DFT results

Within r2SCAN+rVV10, a surface O atom (bonded to H and 2 Al; donating an H bond to Cl; 2.4 Å below the adsorbate-free surface's top heavy atom) beside intact adsorbed Si(nPr)Cl3 on amorphous Al2O3 bearing 7.2 OH groups per square nanometer (coverage 0.90 per nm²) (remark: one small patch, and a learned potential made the glass; the surface is metastable, as it has a lower form; at best metastable, as a reacted form is lower; a bond of the surface opens) is found to have an O–H bond length of 0.98 Å, a minimum O–Al bond length of 1.78 Å, a max. O-Al bond distance of 1.80 Å and a H-to-acceptor separation in the H bond donated to chlorine of 2.21 Å.
A vacancy of Ga in beta-Ga2O3 (C2/m) (charge 0, spin 1/2, on the Ga site with 4 O at a mean 1.84 Å, about C1 symmetry, nucleus: O with 3 Ga at 1.84 to 1.92 Å, 2.56 Å from the atom with the most spin) was studied in PBEsol on HSE06 geometries (remark: this charge is never the stable one), where its ¹⁷O Fermi contact term equals -6.86 MHz, its ¹⁷O anisotropic HFCC A_aniso (A∥ = A_iso + 2A_aniso) equals -3.80 MHz, its quadrupolar coupling constant χ of oxygen-17 equals 6.76 MHz and its Voronoi spin population of the atom equals 0.022 electrons.
Within HSE06 on r2SCAN+rVV10 geometries, polar orthorhombic (Pca21) HfO2 with Mg on 3.12% of the cation sites and compensating vacancies on 1.56% of the O sites ((111) film at -3% biaxial strain, one quasi-random Hf31MgO63 cell, lowest unconstrained path found for polarization reversal in 32 formula units) is found to have a calculated band gap Eg (at the transition state) of 5.5 eV.
Within r2SCAN+rVV10, triisobutylaluminium adsorbed on SiOCH, modeled as methylated amorphous SiO2 with 2.8 Si-CH3 and 1.4 OH per nm² (1.45 nm² cell) (remark: crowded by its periodic images; one patch of a glass that a learned potential made; the slab may have a lower form) is found to have an adsorption-induced dipole moment per cell, positive if its positive end points away from the surface of -0.55 e Å, a ZPE correction to the adsorption energy of 0.06 eV and a harmonic adsorption entropy at 250 °C and 1 bar of -230 J/(mol K).
the gas-phase reaction SiH2(NHtBu)2 + HF → SiH2F(NHtBu) + tBuNH2 was studied in transition-state theory on ωB97M-V//PBE0-D3(BJ) (remark: not checked against measurements; the barrier from the reactants' complex may be much higher), where its log10 of the pseudo-first-order rate constant in s⁻¹ at 100 Pa of co-reactant and 200 °C equals 1.7, its log10 of the pseudo-first-order rate constant in s⁻¹ at 100 Pa of co-reactant and 300 °C equals 1.8 and its log10 of the pseudo-first-order rate constant in s⁻¹ at 100 Pa of co-reactant and 400 °C equals 1.9.
polar orthorhombic (Pca21) ZrO2 with Mg on 3.12% of the cation sites and compensating vacancies on 1.56% of the O sites ((001) film at -1% biaxial strain, one quasi-random Zr31MgO63 cell) was studied in r2SCAN+rVV10, where its mass density equals 5.992 g cm⁻³ and its effective polar phonon frequency equals 312 cm⁻¹.
the first intermediate in the aqueous cleavage of the Ge-O bond of GeCl3-OGeH3 (a cluster model of GeO2) by F⁻ (3 further explicit waters, etchant at 1 mol/L, associative path; at this point: adduct) was studied in B3LYP-D4/C-PCM, where its internuclear distance of the scissile Ge–O bond to the leaving group equals 1.795 Å, its d(Ge–F) of the new bond equals 1.853 Å and its ∠(new ligand–central atom–leaving group) equals 90 °.
Within RPBE, migration of the Cu_{Nb}–V_{Nb} pair in Nb (Im-3m, No. 229) (path: the lowest for long-range travel) (remark: an unconfirmed saddle) is found to have a migration energy barrier of 0.86 eV.
the gas-phase ion-pair formation e⁻ + AlMe2(StBu) → AlMe2⁺ + StBu⁻ + e⁻ was studied in PBE0-D3(BJ)//ωB97X-D3(BJ) (remark: not checked against measurements), where its 0 K thermochemical threshold energy equals 8.13 eV.
A free-standing [110] nanowire (d = 0.47 nm) of MoSi2 (I4/mmm, No. 139) (6 atoms per repeat, as Mo2Si4) was studied in RPBE on rescaled r2SCAN geometries (remark: this method missed its lab check on elements' work functions; partly reconstructed from the ideal cut), where its WF equals 4.39 eV.
Within r2SCAN, Ga on Zn's site next to Na on Zn's site in wurtzite ZnO (P63mc) (charge 0) (remark: such values missed their lab check) is found to have an O 1s EB(defective) − EB(pristine) in the initial-state picture for an atom 1.2 Å from the defect centre of -0.08 eV, an initial-state chemical shift of the O 1s binding energy with respect to the defect-free host, averaged over 2 atoms located 2.5 Å from the center of the defect of 0.61 eV, an O 1s binding energy shift from the defect-free crystal in the initial-state approximation, for one atom 2.7 Å from the defect centre (lower value of 2 site types at this distance) of -0.85 eV, an O 1s BE(defective) − BE(pristine), initial state only, single atom, higher-valued of 2 kinds of site at 2.7 Å from the defect centre of -0.79 eV, an O 1s EB(defective) − EB(pristine) in the initial-state picture for an atom 3.4 Å from the defect centre of 0.59 eV and an O 1s binding energy shift from the defect-free crystal in the initial-state approximation, for one atom 3.6 Å from the defect centre (lower value of 2 site types at this distance) of -0.91 eV.
Within PBEsol ΔSCF on r2SCAN geometries, a vacancy of O next to interstitial H in anatase TiO2 (I41/amd) (charge +1, atom: O with 3 Ti at 1.85 to 2.01 Å, 3.8 Å from the defect) (remark: such values missed their lab check; the H fills the vacancy) is found to have an O 1s core-level shift relative to the perfect crystal of 0.29 eV.
PH3 adsorbed on the clean AlN(10-10) surface (coverage 1.08 per nm², intact) was studied in HSE06-D3//r2SCAN+rVV10 (remark: not checked against measurements), where its adsorption energy, defined as E(adsorbate/surface) − E(surface) − E(free adsorbate) equals -1.27 eV.
Within r2SCAN+rVV10, bare Mo(100) following fluorine adsorption, 1.3 × 10¹⁴ cm⁻² F added (0.79 nm² cell) (remark: a rebuilt layer, which a real surface needn't reach; from a provisional projection; r2SCAN+rVV10's magnetism here may be an artefact) is found to have an initial mean ICOHP of intact Mo–Mo backbonds, surface Mo later bonded to 1 added F of -2.24 eV and a mean ICOHP of remaining molybdenum–molybdenum back bonds after the modification at surface Mo attached to 1 added F of -2.15 eV.
Within r2SCAN+rVV10, the reaction Si-C + NH3 → Si-NH2 + H-C of one molecule with one Si-C bond in amorphous SiOCN (hydrogen content 11 at.%, cell composition Si40O40N18C10H14) (at one 1.84 Å bond picked as typical, with the attacked Si bonded to 1 O and 3 C, and the leaving C to 2 H and 2 Si at angles of 105°, 109° and 114° to the bond, with the molecule beside it, before it reacts) (remark: the glass is a bond-switching model; other bonds change too) is found to have a r(Si_attacked–C_leaving) of 1.84 Å, a Si···N separation of the attacked centre and the guest molecule's N of 5.07 Å, a d(N_molecule–H_transferred) of 1.02 Å and a distance between the leaving C and the transferred H of 4.32 Å.
Within B2GP-PLYP-D3(BJ)//ωB97X-D3(BJ), Cl atom loss from gaseous TaHCl2 to form TaHCl (remark: not checked against measurements; a ground state's spin is unsure) is found to have a D_0 of 5.33 eV.
Within r2SCAN+rVV10, the reaction PH2C(CH3)3(g) → PH2* + C(CH3)3* (dissociative adsorption; the two halves go to the two atoms of one dimer) at whichever two nearby dimer atoms give the lowest path (bare Si and bare Si) on clean Si(001)-(2×1) surface (2.36 nm² cell) (remark: not checked against measurements) is found to have an adsorption energy of the reactant before it reacts (negative values mean binding) of -1.82 eV and a reaction energy relative to the separated reactants of -2.82 eV.
the gas-phase reaction BBr3 + NH3 → BBr2(NH2) + HBr was studied in transition-state theory on r2SCAN-D4//PBE0-D3(BJ) (remark: not checked against measurements; the barrier from the reactants' complex may be much higher), where its log10 of the pseudo-first-order rate constant in s⁻¹ at 100 Pa of co-reactant and 200 °C equals 3.6, its log10 of the pseudo-first-order rate constant in s⁻¹ at 100 Pa of co-reactant and 300 °C equals 3.4 and its log10 of the pseudo-first-order rate constant in s⁻¹ at 100 Pa of co-reactant and 400 °C equals 3.3.
AlN (wurtzite), Lu content 41.7% of cation sites (stress-free, one quasi-random Al28Lu20N48 cell, single domain) was studied in PBEsol (remark: not checked against measurements), where its piezoelectric tensor component e33 equals 2.38 C/m², its piezoelectric tensor component e31 equals -0.73 C/m², its piezoelectric tensor component e15 equals -0.29 C/m² and its effective piezoelectric stress coefficient e31,f of a clamped film equals -2.40 C/m².
Within binary-encounter-Bethe (BEB) theory on Hartree-Fock orbitals with an ωB97M-V threshold, gaseous YBr3 (name: yttrium tribromide) (remark: not checked against measurements; Hartree-Fock's electronic state may differ from DFT's) is found to have a maximum total electron ionization cross section σ_max of 15.6 Å² and an electron energy at the peak of the ionisation cross section of 62 eV.
MoOF4 adsorbed on hydroxylated monoclinic ZrO2(-111) facet bearing 4.5 bridging OH groups per square nanometer (1.33 nm² cell) was studied in transition-state theory on HSE06-D3(BJ)//r2SCAN+rVV10 (remark: not checked against measurements; includes a rearrangement of the surface), where its Arrhenius Ea for molecular desorption at 250 °C equals 3.06 eV, its base-10 logarithm of the rate constant for desorption of the intact molecule in s⁻¹ at 150 °C equals -18.1, its base-10 logarithm of the rate constant for desorption of the intact molecule in s⁻¹ at 250 °C equals -11.1, its base-10 logarithm of the rate constant for desorption of the intact molecule in s⁻¹ at 350 °C equals -6.4 and its base-10 logarithm of the rate constant for desorption of the intact molecule in s⁻¹ at 450 °C equals -3.0.
one excess Ba atom in hydrogenated a-SiCN at 39 at.% H (charge 0, mean over cells) was studied in r2SCAN+rVV10 on r2SCAN geometries (remark: not checked against measurements; the glass is a bond-switching model), where its Em for migration 10 Å away from the lowest-energy site equals 2.43 eV.
interstitial O in amorphous In-Ga-Zn oxide (In:Ga:Zn = 5:1:3) (at a site where it rests at charge 0 as a peroxide ion, with O bonded to Zn at 2.02 Å, Zn at 2.03 Å, In at 2.40 Å, and O bonded to In at 2.13 Å, In at 2.14 Å) was studied in DD-PBE0 (remark: a learned potential made the glass; not checked against measurements, and a related check on crystals missed; a single hole may be bound too weakly; one site in one model; includes a lasting rearrangement of the glass), where its effective electron correlation energy (U) equals -0.84 eV.
Within r2SCAN+rVV10, bis(cyclopentadienyl)ruthenium adsorbed on a full inhibitor layer of trimethoxy(propyl)silane (bound by Si(nPr)(OMe)3 → SiC5H13O2* + CH3O*; 1.7 per nm²), less one molecule per cell, on clean TiN(100) (1.78 nm² cell) (remark: not checked against measurements) is found to have an adsorption energy for molecular (undissociated) adsorption, negative if favorable of -0.94 eV.